| Crystal | Symmetry | Functional | Remark | Formation energy [eV/atom] |
|---|---|---|---|---|
| hexagonal WSiC2 | P63mc | PBEsol | - | 0.3 |
| YC6 | Pm-3m | SCAN | - | 2.1 |
| tetragonal Ga3N2Sb | I-4m2 | PBEsol | - | -0.1 |
| chalcopyrite AIS | - | PBEsol | - | -0.4 |
| hexagonal VNbN2 | P-6m2 | LDA | - | -1.5 |
| AlB2N2P | P3m1 | LDA | - | -0.8 |
| ZnSiN2 | R3m | r2SCAN | doubtful: it includes the strain energy of another functional's geometry | -0.7 |
| Sc3YN | Pm-3m | PET-MAD-S 1.6 (machine-learned potential) | - | -0.7 |